rhombohedral Bi2Te3 (R-3m), interstitial Co; r2SCAN+rVV10 with HSE06 band edges (remark: a lower state may be missing; a charge may not be stable; a further charge may be stable; this method missed its lab check); highest stable charge: 2 e
Al$_{8}$SbAs$_{7}$ (F$\bar{4}$3m), Ca incorporated on the Al sublattice, ordered alloy, 16e Wyckoff site, 4-fold As coordination, average bond length 2.48 Å; DD-RSH-CAM (remark: this method missed its lab check); highest stable charge: 0.00 e; lowest stable charge: -1 e
HZO (Cmmm), Re incorporated on the Zr sublattice; HSE06; highest stable charge: 3 e; lowest stable charge: -2 e
Al4Sb3As (P-43m), interstitial Au, an ordered alloy; DD-RSH-CAM (remark: a lower state may be missing; this method missed its lab check); highest stable charge: 1 e; lowest stable charge: -1 e
rhombohedral barium titanate (R3m), In incorporated on the Ti sublattice; HSE06 (remark: not checked against measurements); highest stable charge: 1 e; lowest stable charge: -1 e
monoclinic hafnium oxide (P2$_{1}$/c), Br incorporated on the O sublattice, Wyckoff position 4e, coordinated by 3 Hf and 1 O at an average distance of 2.19 Å; r2SCAN with HSE06 band edges (remark: a further charge may be stable; this method missed its lab check); highest stable charge: 3 e
InAlP$_{2}$ (P$\bar{4}$m2), C incorporated on the Al sublattice; r2SCAN with HSE06 band edges (remark: this method missed its lab check); highest stable charge: 1 e; lowest stable charge: -1 e
MgZnSe$_{2}$ (P$\bar{4}$m2), P at an interstitial site, ordered alloy; r2SCAN+rVV10 with HSE06 band edges (remark: a lower state may be missing; the guest may have taken a host atom's site; a further charge may be stable); highest stable charge: 3 e
Ge$_{4}$Se$_{3}$S (P$\bar{1}$), Ag at an interstitial site, ordered alloy; DD-RSH-CAM (remark: a lower state may be missing; this method missed its lab check); highest stable charge: 1 e; lowest stable charge: -1 e
In$_{3}$AlAs$_{4}$ (P$\bar{4}$3m), Pt incorporated on the Al sublattice, ordered alloy; DD-RSH-CAM (remark: a charge may not be stable); highest stable charge: 2 e
GaAlSb$_{2}$ (P$\bar{4}$m2), Li incorporated on the Al sublattice, ordered alloy; DD-RSH-CAM (remark: a further charge may be stable); highest stable charge: 0.00 e; lowest stable charge: -2 e
Dy2O3 (Ia-3), Al on Dy's site, on the 8a site with 6 O neighbours at a mean 2.28 Å; HSE06 (remark: a charge may not be stable; the carriers may be the host's own; a further charge may be stable); highest stable charge: 3 e
MgZnO2 (Pmc21), Ce on Mg's site, an ordered alloy; DD-RSH-CAM (remark: a further charge may be stable; not checked against measurements); highest stable charge: 2 e; lowest stable charge: 0.00 e
Ge4SeS3 (P-1), interstitial P, an ordered alloy; DD-RSH-CAM (remark: a lower state may be missing; a charge may not be stable; a further charge may be stable; this method missed its lab check); highest stable charge: 3 e
3R-MoS2 (R3m), Er on Mo's site; DD-RSH-CAM (remark: this method missed its lab check); highest stable charge: 0.00 e
cubic scandium oxide (Ia$\bar{3}$), Nb incorporated on the Sc sublattice, Wyckoff 8a site, 6-fold coordinated by O, mean neighbour distance 2.12 Å; DD-RSH-CAM; highest stable charge: 2 e; lowest stable charge: -2 e
tetragonal PbTiO3 (P4mm), Ce on Pb's site; DD-RSH-CAM (remark: a further charge may be stable; not checked against measurements); highest stable charge: 2 e; lowest stable charge: 0.00 e
orthorhombic yttrium fluoride (Pnma), H incorporated on the F sublattice, site 8d, coordination Y ×3, F ×8, d$_{avg}$ = 2.55 Å; DD-RSH-CAM (remark: a further charge may be stable); highest stable charge: 2 e
sphalerite-type cadmium telluride, Si incorporated on the Cd sublattice; HSE06 (remark: a further charge may be stable); highest stable charge: 2 e; lowest stable charge: 0.00 e
Mg$_{3}$CdTe$_{4}$ (P$\bar{4}$3m), Mo incorporated on the Cd sublattice, ordered alloy; HSE06; highest stable charge: 2 e; lowest stable charge: -1 e
Al$_{2}$SbAs (P$\bar{4}$m2), Co at an interstitial site, ordered alloy; r2SCAN+rVV10 with HSE06 band edges (remark: a lower state may be missing; a further charge may be stable); highest stable charge: 1 e; lowest stable charge: 0.00 e
Ga$_{7}$AlAs$_{8}$ (F$\bar{4}$3m), Pt incorporated on the Al sublattice, ordered alloy; DD-RSH-CAM; highest stable charge: 1 e; lowest stable charge: -2 e
InAl3As4 (P-43m), C on Al's site, an ordered alloy; HSE06 (remark: this method missed its lab check); highest stable charge: 1 e
orthorhombic antimony selenide (Pnma), O at an interstitial site; DD-RSH-CAM (remark: a lower state may be missing; this method missed its lab check); highest stable charge: 2 e; lowest stable charge: -2 e